Calculated properties

Compound	Space group	Theory	Remark	Result	measured
GaNi₂Sc₃	P4/mmm	PET-OMat-S (machine-learned potential)	-	softest optical mode frequency at q = 0 (negative if unstable) 93.97 cm^-1	-
WMnIrRh	I-4m2	r²SCAN	not the ground state	total magnetic moment per atom 0.9 Bohr magnetons per atom	-
ordered Mg₀.₅Zn₀.₅O	Cmmm	r²SCAN	-	calculated electronic band gap 2.6 eV	Mg0.5Zn0.5O (alloy): band gap 4.5 eV (film, metastable solid solution)
HfSnO4	Pmn21	r²SCAN	-	calculated minimum direct energy gap 1.961 eV	-